First-principles data

compound  space group  system  theory  remark  result
β-Si3N4(0001) with 6.0 NH2 and 6.0 NH per nm²  -  band of the symmetric C-H stretch of CH2 bonded to two C (one mode per cell) at the reacting site after the step N-H* + Si(nPr)(OMe)3 → N-Si(nPr)(OMe)2* + MeOH, 1.5 nm² cell  GGA-PBEsol  the product may have lower forms  average length of the bonds undergoing the stretching vibration 1.106 Å
bare cobalt (0001) substrate  -  band of the bend of CH bonded to two C and two Co (mixed with the bend of NH bonded to C and two Co; bend of CH bonded to two C; the higher in wavenumber of 2 such; one mode per cell) at the reacting site after the step aniline → NHPh* + H* (aniline dissociates at a bond to H), in-plane cell area of 0.8 nm²  r2SCAN+rVV10  the product may have lower forms  proportion of the band due to the named motion 37 %
the reaction HBr* → Br* + H* on Si-terminated Mo3Si(110) precovered with 7.4 Br per nm²  -  1.35 nm² cell  RPBE//rev-vdW-DF2  not checked against measurements  energy of reaction with all species adsorbed separately 0.51 eV
clean tantalum (110) surface  -  reaction Cl* + SiMe3* → SiMe3Cl (ligand's removal by a reducing agent's fragment; following SiMe3Cl → SiMe3* + Cl*; the grafted Si is bonded to three Ta of the surface), A = 1.23 nm² per surface cell  rev-vdW-DF2//r2SCAN+rVV10  not checked against measurements  activation energy Ea 1.98 eV; overall energy barrier including desorption (largest rise from any state to a later one) 2.49 eV
H-decorated V_O near the interface between Al2O3 and GaN(0001)  -  1.1 Å into amorphous Al2O3 from interface 2 (N face, (000-1), of GaN)  HSE  one site in one model; the passivant doesn't stay bonded at the defect; its depth differs with its charge  net spin magnetic moment in charge state +1 0.00 Bohr magnetons; nearest-neighbour distance of the H atom (H–N), q = +1 1.029 Å; IAO partial charge on H (charge state +1) 0.32 e
aqueous oxidation of the Ge-H bond of GeH2(SiH3)-H (a SiGe cluster model) by peracetic acid with HF  -  3 extra explicit H2O, preassociated etchant at 1 mol/L, concerted oxidation  LC-ωPBE-D3(BJ)/SMD//B3LYP-D4  this method missed its lab check; the change with temperature is unreliable; B3LYP-D4 and ωB97M-V disagree, so the saddle may be misplaced; ωB97M-V's barriers for Ge and SiGe are far above those from measured etch rates  log10 of the pseudo-first-order Eyring rate constant per bond in s⁻¹ at 80 °C and 1 mol/L preassociated etchant -10.2
GaP (110) surface, no adsorbates  -  etch step (*F)(*PF)GaF2 → the surface without it + GaF3(g) (GaF3 leaving; once the site has reacted with 3 F2), surface area of 1.25 nm² per cell  RPBE//r2SCAN+rVV10  not checked against measurements; it's only for a move to another site; the saddle may be that of another motion  energy barrier 0.71 eV; reverse barrier from the adsorbed products 0.78 eV; overall barrier including desorption (largest rise from any state to a later one) 0.91 eV
shorted metal-ferroelectric-metal structure of Pca2_1 Hf0.5Zr0.5O2(001) with O-terminated RuO2(100) as top and bottom electrodes  -  8 cation planes thick, ordered alloy, rutile RuO2 strained to fit the film, abrupt single-domain model, polarization counted from cubic fluorite, with 1/2 O removed and 1/2 F added for each outermost cation at its top interface, at the bottom electrode  PBEsol on r2SCAN+rVV10 geometries  the same calculation in r2SCAN+rVV10 missed its lab check; an electrode reconstructed; sensitive to spin; includes any change in the interface's bonding  ΔφBn on switching P from pointing toward the electrode to pointing away from it 1.46 eV
interstitial oxygen near the 4H-SiC(11-20)/SiO2 interface  -  amorphous SiO2 layer, 0.8 Å away from interface 1, bonded to 2 silicon atom(s) when the charge is 0 and 2 when it is -2  HSE  one site in one model; includes a wider rearrangement of the stack; the defect moves or rebonds away from this site; not converged with the cell's size; its depth differs with its charge; this method missed its lab check  0/-2 trap level above the valence band edge of 4H-SiC 2.16 eV; E_CBM − ε(0/-2) in 4H-SiC 0.98 eV; Fermi level above the amorphous SiO2 VBM at which charge states 0 and -2 have equal formation energy 4.55 eV; depth of the (0/-2) defect level below the conduction band edge of amorphous SiO2 2.93 eV
wet-etch step in which aqueous F⁻ breaks the Si-O bond of the SiO2 cluster model Si(OH)2F-OSi(OH)3  -  1 M etchant, 4 more waters treated explicitly, associative channel  ωB97M-V/SMD//B3LYP-D4  this method missed its lab check  gas-phase electronic contribution to ΔG‡ at 25 °C 49.6 kJ/mol; ΔΔG‡_solv (continuum model, 25 °C) 17.3 kJ/mol; zero-point correction to the Gibbs free energy barrier at 25 °C -5.9 kJ/mol; finite-temperature enthalpy correction to the Gibbs free energy barrier (without ZPVE) at 25 °C -1.4 kJ/mol; entropic contribution (−TΔS‡) to the Gibbs free energy of activation at 25 °C 2.4 kJ/mol
rutile tin dioxide  -  tantalum atom occupying a tin lattice site paired with a gallium atom occupying a tin lattice site (TaSn–GaSn), charge +1, spin 1/2, about Cs symmetry, nucleus: Sn with 6 O at 2.00 to 2.19 Å, 2.19 Å from the atom with the most spin  PBEsol on HSE06 geometries  the isotropic part lacks core polarization  ¹¹⁹Sn isotropic hyperfine parameter 128 MHz; anisotropic ¹¹⁹Sn hyperfine coupling constant b (A∥ = a + 2b) 3.03 MHz
SiH2Cl2(ads) on TaSi2(10-12) (Si-term., 7.9 CH3O/nm² preadsorbed)  -  in-plane cell area 1.53 nm²  r2SCAN+rVV10//rev-vdW-DF2  the same calculation in rev-vdW-DF2 missed its lab check on clean surfaces; the surface itself rearranges; the layer rearranges into a lower form than its reference; an adsorbed state may be short-lived; it may split as it lands; the layer has a lower arrangement that the search missed; the search may have missed a lower arrangement of the layer; may include a further rebuilding of the surface  adsorption energy, with more negative values meaning stronger binding -0.35 eV
amorphous GaZnO_x (Ga/Zn = 2/1)  -  O atom (bonded to 2 Ga and 1 Zn; 2.60 Å from the defect) at an O vacancy holding two H (charge 0; as two H on metals; the missing O was bonded to 2 Ga and 2 Zn; nearest metals Zn at 1.7 Å, Ga at 2.0 Å, Ga at 2.2 Å, Zn at 2.4 Å and Zn at 3.5 Å)  LAK on r2SCAN geometries  such values missed their lab check; a learned potential made the glass  ¹⁷O quadrupole coupling constant (C_Q) 4.82 MHz
amorphous Si2N2O terminated by 1.7 NH2, 3.4 OH and 3.4 NH per nm²  -  recoil ejection of NH from the surface, individual trajectory after a 10.66 eV surface-normal kick toward the vacuum on NH as a whole, linked to the slab by 2 N–Si bonds, its N located 1.94 Å below the uppermost atom, 1.18 nm² cell at 0 K  r2SCAN molecular dynamics  a learned potential made the glass  out-of-plane translational kinetic energy of the NH group at time 4.76 fs 8.40 eV; out-of-plane translational kinetic energy of the NH group at time 10.3 fs 4.37 eV; out-of-plane translational kinetic energy of the NH group at time 18.48 fs 1.73 eV; out-of-plane translational kinetic energy of the NH group at time 30.84 fs 1.13 eV; out-of-plane translational kinetic energy of the NH group at time 44.21 fs 1.01 eV; out-of-plane translational kinetic energy of the NH group at time 58.4 fs 0.95 eV
wurtzite CdSe  P63mc  Re on Cd's site  HSE  -  d_min(Re–Se), q = +3 2.34 Å; Δr(Re) from the lattice site, q = +3 0.02 Å; d_min(Re–Se), q = +2 2.38 Å; Δr(Re) from the lattice site, q = +2 0.02 Å; d_min(Re–Se), q = 0 2.58 Å; Δr(Re) from the lattice site, q = 0 0.03 Å
adsorbed CH3 on Si-terminated NbSi2(10-12) carrying 3.9 pre-adsorbed Cl per nm²  -  in-plane cell area 1.53 nm²  rev-vdW-DF2  this method missed its lab check on clean surfaces  adsorption energy, with more negative values meaning stronger binding -2.53 eV; ΔΔE_ads vs. clean surface (positive = weaker binding) 0.03 eV
Al(CH3)Cl2(ads) → Al(CH3)Cl(ads) + Cl(ads) on Al/Cu-terminated η2-CuAl(001) in the b < c < a axis setting  -  -  RPBE//rev-vdW-DF2  -  activation energy (Ea) relative to the adsorbed reactant state 0.52 eV; ETS relative to the gas-phase reactant -0.73 eV
Ge(111):F (1 F per top Ge)  -  etch step (*Ge)2GeF2 + H2O(g) → (*Ge)GeF2(OH) + *GeH (H2O breaking the Ge-Ge back bond; once the site has reacted with 1 F2), simulation cell of 1.25 nm²  rev-vdW-DF2//r2SCAN+rVV10  not checked against measurements; an adsorbed atom starts beneath the surface  ΔE_ads prior to reaction (< 0 when bound) -0.58 eV; E_rxn (product minus isolated reactants) 0.26 eV; reaction energy at the most favourable site found (product relative to separated reactants) 0.13 eV
cyclo-[CH2CH2CH2CHCH] on Al-terminated NiAl(100)  -  -  r2SCAN+rVV10//rev-vdW-DF2  the same calculation in rev-vdW-DF2 missed its lab check  adsorption energy, with more negative values meaning stronger binding -1.92 eV; formation energy (reference species: CH4(g), H2(g)) 3.50 eV
Si0.5Ge0.5(100) with each dimer bearing OH at its Si end and H at its Ge end, on alternating sides from dimer to dimer along the row  -  band of the antisymmetric C-H stretch of CH3 bonded to N (the higher in wavenumber of 2 such; 3 modes per cell) at the reacting site after the step O-H* + Hf(NMe2)4 → O-Hf(NMe2)3* + HNMe2, in-plane cell area of 1.2 nm²  rev-vdW-DF2  one random arrangement of the alloy; the product may have lower forms  harmonic vibrational frequency (intensity-weighted average) 2996 cm⁻¹
AlN with dual cation substitution by In (16.7%) and La (16.7%) in the layered-hexagonal (h-BN-type) phase, layers held planar  -  zero external stress, random alloy modelled by one Al32In8La8N48 SQS  GGA-PBEsol  not checked against measurements  relative energy with respect to the wurtzite phase 286.0 meV per formula unit
V_O in a-Ga-Zn-O (Ga:Zn = 1:1)  -  site-averaged  HISS + transition-state theory with r2SCAN prefactors  a learned potential made the glass; not checked against measurements; in r2SCAN it would probably ionise first at most sites; a larger cell would probably lower r2SCAN's barrier at some sites  log10(rate/s⁻¹) at T = 100 °C, vacancy migration by the lowest-barrier single hop, charge 0 -15.1; log10(rate/s⁻¹) at T = 250 °C, vacancy migration by the lowest-barrier single hop, charge 0 -6.9; log10(rate/s⁻¹) at T = 400 °C, vacancy migration by the lowest-barrier single hop, charge 0 -2.3
C replacing O, plus added H, near the interface of an amorphous Al2O3 layer on amorphous InGa3Zn2O8  -  distance from interface 1 into the amorphous InGa3Zn2O8: 1.0 Å  HSE  one site in one model; includes a wider rearrangement of the stack; an unsure charge correction; the passivant doesn't stay bonded at the defect; its depth differs with its charge; not checked against measurements  EB, positive when bound, relative to interstitial H 5.5 Å deep in amorphous InGa3Zn2O8, EF = E_VBM of amorphous InGa3Zn2O8 0.06 eV; hydrogen binding energy with respect to interstitial H 5.5 Å into amorphous InGa3Zn2O8 (positive = bound), Fermi level in the middle of the amorphous InGa3Zn2O8 band gap 0.06 eV; H binding energy relative to interstitial H 5.5 Å into a-InGa3Zn2O8, positive if bound, EF at the CBM of a-InGa3Zn2O8 0.06 eV
monoclinic zirconia  -  vanadium atom occupying a zirconium lattice site, -1 charge state, S = 1, near-C1 symmetry  DD-PBE0 on HSE06 geometries  -  net spin magnetization summed over all O sites 0.09 electrons; net spin magnetization summed over all V sites 1.89 electrons; net spin magnetization summed over all Zr sites 0.02 electrons